Computed values

We ran HSE on Cs2ThI3Cl3 (space group P31m, no. 157) and found that its calculated minimum vertical gap between the valence and conduction bands is 4.88 eV.
When YCuTe2 (space group P3m1) is calculated with HSE, the V/N is 29 Å³ per atom.